La_Ti in a stack of (010)-oriented m-HfO2 between (001)-oriented TiN electrodes with an O excess of 7.5 nm⁻², at interface 1, in the electrode monolayer next to the oxide, with 5 N–defect and 1 O–defect bonds, 9.4×10¹³ cm⁻²
functional: DFT (PBEsol)
remark: one site in one model; not checked against measurements
defect formation energy at the Fermi energy of the electrode relative to double-hcp lanthanum and hcp titanium: 0.19 eV

interstitial F in a stack of amorphous SiO2 between TaN(001) electrodes with 4.0 more O per nm², 1.7 Å from the electrode's outer plane at interface 1, 8.0×10¹³ per cm²
functional: LAK
remark: one site in one model; not checked against measurements
E_f(EF,electrode) relative to molecular F2: -4.41 eV

Ti vacancy in a stack of amorphous Ta2O5 between TiN(001) electrodes with 5.2 more O per nm², at interface 1, in the electrode monolayer next to the oxide, with 5 N–defect and 1 O–defect bonds, 8.6×10¹³ cm⁻²
functional: HSE06 hybrid DFT
remark: one site in one model; a hybrid's energy for a metal is a doubtful reference; not checked against measurements
formation energy with the Fermi level at that of the electrode, Ti chemical potential from hcp Ti: 4.19 eV